r2SCAN+SOC run on ClNSr₂ (R3̄m) finished: r2SCAN gap with the coupling = 2.19 eV
r2SCAN+SOC run on Hf₂MgO₅ (Cmcm) finished: r2SCAN gap with the coupling = 5.41 eV
r2SCAN+SOC run on PbVO2(PO4) (P21/c) finished: r2SCAN gap with the coupling = 2.57 eV
r2SCAN+SOC run on RbGeSbTe3 (P21/m) finished: r2SCAN gap with the coupling = 0.70 eV